non-crystalline HfO2 with 6.7 surface OH groups per square nanometer, reaction OH* + EtSH → SEt* + H2O (EtSH = ethanethiol), 1.19 nm² cell by HSE06-D3(BJ)//r2SCAN+rVV10 (remark: r2SCAN+rVV10 missed its lab check on barriers; an approximate top, which may be no true saddle; one patch of a glass that a learned potential made) => activation energy from the adsorbed state 0.42 eV, transition-state energy relative to the separated reactants -0.64 eV
hydroxylated monoclinic ZrO2(-111), with 4.5 bridging OH per nm², reaction C6H6N* + H2O → aniline + OH* at a full inhibitor layer of aniline (bound by aniline + OH* → C6H6N* + H2O; 2.3 per nm²), 1.33 nm² cell by r2SCAN+rVV10 (remark: this method missed its lab check on layers' densities and losses) => activation energy from the adsorbed state 0.35 eV, transition-state energy relative to the separated reactants -0.65 eV, reaction energy to the adsorbed products, relative to the separated reactants -1.17 eV, reaction energy between isolated reactants and isolated products 0.10 eV, desorption energy of the gaseous by-product 1.26 eV